Simulation summary

DFT (PBEsol) run on ordered Ga₀.₅Al₀.₅P in #31, Cd-on-Ga substitution (Cd_Ga), +1.5% equibiaxial strain parallel to (001), Cd doping level 25% finished: lattice parameter a = 3.916 Å, lattice constant b = 7.831 Å, unit-cell edge length c = 5.477 Å, average distance from the dopant site to its 4 nearest neighbors = 2.506 Å, volumetric strain based on volume per atom = 1.956 %
DFT (PBEsol) run on ordered Ge₀.₄Sn₀.₆ in #12 finished: lattice parameter a = 7.597 Å, lattice constant b = 4.389 Å, unit-cell edge length c = 18.25 Å